Simulation summary

compound	symmetry	case	functional	result
BiSn3Ni3	Cm, no. 8	-	MACE-MPA-0 (machine-learned potential)	cell volume per atom 19.1 Å3/atom
pyrite-type platinum diphosphide	Pa-3, no. 205	-	PET-OMat-S (machine-learned potential)	formation enthalpy -0.70 eV/atom
WSSe	Pm, no. 6	-	PBE+D3(BJ)	formation enthalpy -0.75 eV/atom
(010) PbCdO2 surface	P21/m, no. 11	4.0 Å thick film	HSE06@PBE	calculated bandgap 3.43 eV